Computed values

When MoWCO (space group P3m1, No. 156) is calculated with GGA-PBE, the incompressibility is 245 GPa. We ran GGA-PBEsol on Cd4S3Te (space group P3m1, No. 156) and found that its incompressibility is 54 GPa. When SrPbRu2O6 (space group Fm-3m, No. 225) is calculated with PET-OMat-S (machine-learned potential), the incompressibility is 157 GPa. We ran PET-OMAD-S (machine-learned potential) on GaAl2NAs2 (space group P3m1, No. 156) and found that its incompressibility is 86 GPa. When Sc4GeO8 (space group C2/m, No. 12) is calculated with MACE-MPA-0 (machine-learned potential), the incompressibility is 116 GPa. When CdSnGa4O8 (space group F-43m, No. 216) is calculated with MACE-MPA-0 (machine-learned potential), the incompressibility is 126 GPa. We ran GGA-PBEsol on SnSi2 (space group I4/mmm, No. 139) and found that its incompressibility is 65 GPa. We ran GGA-PBEsol on half-Heusler TiNiSi and found that its incompressibility is 168 GPa.